Simulation summary

* amorphous Al2O3 with 7.2 OH per nm², reaction acetone → acetone* (bound by its C and its O, with one of the surface's OH pulled off it and onto the C in the product's settled form), 1.11 nm² cell: r2SCAN+rVV10 (remark: one patch of a glass that a learned potential made; the slab has a lower form) C-O distance at the transition state (a bond that the reaction forms) 1.92 Å, O-Al distance at the transition state (a bond that the reaction forms) 1.94 Å, lower bound on the transition state's imaginary frequency 184 cm-1, zero-point correction to the transition-state energy (relative to the separated reactants) 0.09 eV